At the mBEEF level, a neutral Cr-on-Ta antisite (site 2 of 3) in Ta3Nb2CrC6 in P3m1 (48-atom cell) shows a density of states N(E) averaged over approximately E$_F$ ± 0.4 eV of 0.309 states/eV per atom, a spin polarization near the Fermi level of 3.06 %, a net spin magnetization integrated over the cell of 12.31 Bohr magnetons and a largest atomic spin magnetic moment of 2.663 Bohr magnetons.

At the r2SCAN+SOC level, N2 Ti1 Zr1 in P4mm shows a density of states N(E) averaged over approximately E$_F$ ± 0.4 eV of 0.393 states/eV per atom.

According to LDA, Hg substituting for Al (next to 6 Al and 6 Nb) in HfNb7Al2C6 in P3m1 (25% Hg) has a density of states N(E) averaged over approximately E$_F$ ± 0.4 eV of 0.284 states/eV per atom.

According to LDA, a W substitutional on Mo (W$_\text{Mo}$) (next to 1 Mo and 7 Ta) in Mo3 Ta4 in R3m (1 out of 12) has a density of states N(E) averaged over approximately E$_F$ ± 0.4 eV of 0.814 states/eV per atom.

According to OFR2, a Ga substitutional on Al (Ga$_\text{Al}$) (site 3 of 4) in Al7 Cu3 Ru4 in P4/mmm (Ga doping level: 7.14%) has a density of states N(E) averaged over approximately E$_F$ ± 0.4 eV of 0.329 states/eV per atom.

According to HSE06, Sc2Au2Zn3 in C2/m has a density of states N(E) averaged over approximately E$_F$ ± 0.4 eV of 0.396 states/eV per atom.

According to r2SCAN+SOC, an In substitutional on Sn (In$_\text{Sn}$) in Ge3 Sn1 in I$\bar{4}$2d (1 out of 8) has a density of states N(E) averaged over approximately E$_F$ ± 0.4 eV of 0.129 states/eV per atom.

According to HISS+SOC, a Mg substitutional on La (Mg$_\text{La}$) in rhombohedral LaCuO$_3$ (Mg doping level: 25%) has a density of states N(E) averaged over approximately E$_F$ ± 0.4 eV of 0.162 states/eV per atom.

At the r2SCAN level, B4 Fe3 Mn1 in Pc shows a density of states N(E) averaged over approximately E$_F$ ± 0.4 eV of 0.464 states/eV per atom, a spin polarization near the Fermi level of -33.81 % and a largest atomic spin magnetic moment of 2.241 Bohr magnetons.

At the HISS level, Na substituting for Zr in Zr3O in R-3c (1 in 24) shows a density of states N(E) averaged over approximately E$_F$ ± 0.4 eV of 0.369 states/eV per atom.

At the mBEEF level, a Ta substitutional on Hf (Ta$_\text{Hf}$) in Ga6 Hf1 Pt1 in R$\bar{3}$m (Ta doping level: 25%) shows a density of states N(E) averaged over approximately E$_F$ ± 0.4 eV of 0.306 states/eV per atom.

According to r2SCAN+rVV10, Rh7 Ru5 in P2/m has a density of states N(E) averaged over approximately E$_F$ ± 0.4 eV of 1.000 states/eV per atom.

According to r2SCAN+SOC, a neutral Sc interstitial in ScAg8 in I4/mmm (27-atom cell) has a density of states N(E) averaged over approximately E$_F$ ± 0.4 eV of 0.484 states/eV per atom.

At the r2SCAN-L level, Hf1 Sn4 Ti6 in R$\bar{3}$m shows a density of states N(E) averaged over approximately E$_F$ ± 0.4 eV of 1.036 states/eV per atom.

At the HSE06 level, a Hg substitutional on Ga (Hg$_\text{Ga}$) (11-fold site) in Co2 Ga3 in P$\bar{3}$m1 (Hg doping level: 11.1%) shows a density of states N(E) averaged over approximately E$_F$ ± 0.4 eV of 0.209 states/eV per atom, a spin polarization near the Fermi level of -3.70 %, a net spin magnetization integrated over the cell of 7.956 Bohr magnetons and a largest atomic spin magnetic moment of 1.732 Bohr magnetons.

At the HSE12s level, Ti substituting for Hf in HfNi2B2 in I4/mmm (1 in 5) shows a density of states N(E) averaged over approximately E$_F$ ± 0.4 eV of 0.361 states/eV per atom.